Ca$_{2}$PtAu (110) surface (P4/mmm), 7.4 Å film
functional: r2SCAN meta-GGA
specific surface energy: 0.77 J m⁻²

Hf$_{2}$RuRh (110) surface (P4/mmm), 4.5 Å film
functional: r2SCAN meta-GGA
specific surface energy: 1.92 J m⁻²

cesium magnesium triiodide (P6$_{3}$/mmc)
functional: DFT (PBEsol)
formation enthalpy: -1.47 eV per atom

InAlGa4PAs5 (Cm)
functional: WC
ΔE$_{mix}$ vs. Cm InAl$_{5}$PAs$_{5}$ and Cm InGa$_{5}$PAs$_{5}$: -0.217 meV atom⁻¹